We ran r2SCAN+rVV10 on Ti3Te7 (space group #166) and found that its calculated band gap is 0.00 eV.